Computed values

With r²SCAN, we obtain for the (210) surface of FeB-type HfSi (space group Pnma) a γ_surf of 1.58 J/m2.

Calculations on a (10-10)-oriented hexagonal Ni2TaSi surface (space group P6_3/mmc) (spin-unpolarized) with PBEsol yield a γ_surf of 2.76 J/m2.